Computed values

Q: What does r2SCAN give for HfAg₂In [P2/m, #10] (remark: doubtful)?
A: The bulk modulus B is 98 GPa.

Task: estimate the r2SCAN+SOC result for Sr₄N₂BrI [R3̄m, #166].
Answer: volume per atom 25.8 A^3/atom

Task: estimate the HSE06 result for MoPt₂ [Immm, #71].
Answer: calculated band-gap energy 0.00 eV

Task: estimate the LDA result for MgCd₂STe₂ [Cm, #8] (remark: doubtful).
Answer: reciprocal of the direction-averaged inverse hole effective mass 0.246 m_e